Simulation summary

| compound | system | functional | mean atomic charge of Zr from Bader analysis [e] | mean atomic charge of O from Bader analysis [e] |
|---|---|---|---|---|
| tetragonal (P42/nmc) ZrO2 | clamped to the polar phase's (011) plane at -1% biaxial strain, in its own lowest orientation | r2SCAN+rVV10 | 2.70 | -1.35 |